DFT results

compound & system & theory & remark & isotropic part of the ⁴⁷Ti hyperfine tensor [MHz] \\
\hline
rutile O2Ti & V_O-Mg_Ti complex, charge -1, spin 1/2, about C1 symmetry, nucleus: Ti with 6 O at 1.88 to 2.02 Å, 2.93 Å from the atom with the most spin & DD-PBE0 on HSE06 geometries & hardly checked against measurements for such a metal; much of the isotropic part may be the PAW potential's error; the orbital term is left out, and may be large & 1.41 \\